Computed values

formula & symmetry & functional & result \\
\hline
Co$_4$PtIn$_5$ & P4/mmm & r²SCAN & indium 5p occupation number per atom 2.3; occupied In 5p band center relative to the Fermi level -4.20 eV \\
Sc$_3$NbAl$_8$ & R3m & r²SCAN & shear modulus 92.3 GPa; elastic modulus (E) 215 GPa; Poisson ratio (ν) 0.17; density 3.55 g/cm³; bulk modulus of elasticity 108 GPa; elastic anisotropy index Aᵁ 0.02 \\
CaMgO$_2$ & Pnma & r²SCAN & hull distance 102 meV/atom; crystal binding energy relative to isolated atoms 5.36 eV atom⁻¹; density 3.40 g/cm³ \\
RhGeTe$_3$ & R-3 & r²SCAN+rVV10 shifted to the HSE06 gap & n(E ⊥ c) at 589 nm 4.65; n (E ∥ c, λ = 589 nm) 3.50 \\